Simulation summary

thermal ALD of Ru on Ru(0001) from RuF5, then H2, doses: 10 Pa for 2 s then 100 Pa for 10 s, with 5 s purges; a mean-field microkinetic model on rev-vdW-DF2 (worse than guessing on published processes) (remark: this model missed its lab check; by-products leave only because the model's crowding weakens their binding; self-limited growth); net GPC (Ru, 200 °C) 0.26 atoms/nm²; net GPC (Ru, 400 °C) 0.56 atoms/nm²